| Compound | Space group | Theory | Average volume per atom [Å³ per atom] |
|---|---|---|---|
| BNbTe | R-3m | optB86b-vdW | 17 |